Task: estimate the PET-OMat-S (machine-learned potential) result for Sc2FeAg (space group P4/mmm, No. 123).
Answer: formation energy -0.25 eV/atom

Task: estimate the HSE03 result for the (110) surface plane of IrCoCuAl (space group F-43m, No. 216) (film 6.2 angstroms in thickness) (remark: doubtful: it includes the strain energy of another functional's geometry).
Answer: surface energy 1.76 J/m2

Task: estimate the r2SCAN result for the (001) surface of YCu4 (space group I4/mmm) (6.7 Å film).
Answer: density of states within about 0.2 eV of the Fermi level 0.413 states/eV per atom

Q: What does r2SCAN give for the (001) surface of Pt2Ni (space group I41/amd) (5.7 Å film)?
A: The work function is 5.33 eV.